Simulation summary

- (11-20) KLuO2 surface (R-3m), d_slab = 8.4 Å: r2SCAN calculated VBM–CBM gap 2.47 eV
- (001) CuTa2O6 surface (P-1), d_slab = 17.8 Å: HSE06 (remark: not the ground state) calculated VBM–CBM gap 3.69 eV; vs experimental value: bulk CuTa2O6 (phase not stated): band gap = 2.4 eV
- (010) Cd2HgTe3 surface (Imm2), d_slab = 20.7 Å: r2SCAN+D3(BJ)-ATM calculated VBM–CBM gap 0.99 eV
- PdGaAl (I4mm), (100) surface, 8.3 Å film: PBEsol calculated VBM–CBM gap 0.00 eV
- (101) LaAgF4 surface (P4/mmm), d_slab = 9.9 Å: r2SCAN+D3(BJ) calculated VBM–CBM gap 3.31 eV
- (010) In4Sn5 surface (C2/m), d_slab = 4.8 Å: r2SCAN calculated VBM–CBM gap 0.00 eV
- (110) Hf2TaNi surface (P4/mmm), d_slab = 11.0 Å: LDA calculated VBM–CBM gap 0.00 eV
- BaYBi (I4/mmm), (100) surface, 7.3 Å film: GAM calculated VBM–CBM gap 0.00 eV
- (100) Ni6SnTeSe surface (I4mm), d_slab = 3.7 Å: HSEsol calculated VBM–CBM gap 0.00 eV
- Li2RaGeSe4 (I-42m): HSE06 calculated VBM–CBM gap 2.45 eV
- (110) Hf2MoPtSi2 surface (Pmc21), d_slab = 10.1 Å: SCAN+rVV10 calculated VBM–CBM gap 0.00 eV
- (010) CaAg3Ga3 surface (P21/m), d_slab = 4.4 Å: HSE06 calculated VBM–CBM gap 0.00 eV
- (11-20) Cd3ZnSTe3 surface (R3m), d_slab = 6.6 Å: HSE12 calculated VBM–CBM gap 2.62 eV
- GeO (Imm2), two-dimensional (2D) nanosheet, layer number N = 1: MVS calculated VBM–CBM gap 3.31 eV
- (110) NaBa2RuO6 surface (Fm-3m), d_slab = 5.8 Å: HSE06 calculated VBM–CBM gap 1.36 eV
- VMo2CrN4 (P-6m2): r2SCAN+rVV10 calculated VBM–CBM gap 0.00 eV